DFT results

SnPb3S8 [R-3] by rev-vdW-DF2 (remark: doubtful: it includes the strain energy of another functional's geometry) -> mixing energy relative to PbS2 and SnS2 in the Pa-3 structure -0.390 meV atom⁻¹